Computed values

Formula & Case & Theory & Remark & Result \\
\hline
Si–N scission by HF$_{2}$⁻(aq) in SiH$_{3}$-NHSiH$_{3}$ (H-rich nitride/polysilazane cluster model) & 3 further explicit waters, etchant at 1 mol/L, associative path & LC-ωPBE-D3(BJ)/SMD//B3LYP-D4 & this method missed its lab check; no saddle was found, so a constrained structure stands in for it & relative free energy of TS2 at 25 °C (Si-N cleavage, separated reactants taken as zero) 8.5 kJ/mol \\
the aqueous cleavage of the Si-O bond of Si(OH)3-OB(OH)3⁻ (a cluster model of borosilicate glass) by HF with H3O⁺ & 3 further explicit waters, etchant at 1 mol/L, its parts already together, associative path & r2SCAN-D4/SMD//B3LYP-D4 & this method missed its lab check; in ωB97M-V/SMD it lies below a neighboring minimum, so is no barrier from that side & free energy of the hydrogen-transfer transition state TS2 with respect to the isolated reactants at 25 °C -11.0 kJ/mol; Gibbs free energy of the fourth transition state (H transfer) relative to the separated reactants at 25 °C -13.8 kJ/mol \\